Simulation summary

r2SCAN+rVV10 run on atomic N on OH/NH-covered β-Si3N4(0001) (6.0 and 6.0 per square nanometre, respectively), surface concentration 0.67E14 cm-2 (remark: the surface is metastable, as it has a lower form; a bond of the surface opens) finished: shortest N(adsorbate)-Si(surface) bond length = 1.73 Å, minimum N_ads–N_surf bond length = 1.34 Å, min. d(H···N), H-bond with surface O-H as the donor = 1.91 Å
r2SCAN+rVV10 run on Sn_3 on clean tetragonal W2N(001) (β-Mo2N structure), putative global minimum, unreacted with the surface (remark: this method missed its lab check; the slab's magnetism may be an artefact; the surface is metastable, as it has a lower form) finished: energy gain per atom on clustering of isolated adatoms (positive if clustering is favorable) = -0.35 eV, dissociation energy for loss of one atom as an isolated adatom = 0.01 eV, per-atom atomisation energy of the adsorbed cluster into gas-phase atoms, leaving the clean slab = 4.59 eV
scalar-relativistic r2SCAN run on pair of neutral S atoms in vacuum, lowest electronic state found, classical scattering, repulsive part of the potential, vs. center-of-mass energy (remark: not checked against measurements) finished: transport cross section at 100 eV = 3.18 Å², transport cross section at 300 eV = 1.76 Å², transport cross section at 1000 eV = 0.773 Å², transport cross section at 3000 eV = 0.327 Å²
PBEsol (partly with r2SCAN force constants) + T-matrix run on AlN, aluminum-site hafnium, net charge +1 e (remark: not checked against measurements; the defect's scattering is probably a little low; a weak resonance can come from the cell's size) finished: resonance frequency for phonon scattering = 2.9 THz